Computed values

the gas-phase dissociative electron attachment e⁻ + GeMe3(SiH3) → GeMe3 + SiH3⁻ / CCSD(T)//ωB97X-D3(BJ) (remark: not checked against measurements) / thermodynamic threshold (T = 0 K): 1.81 eV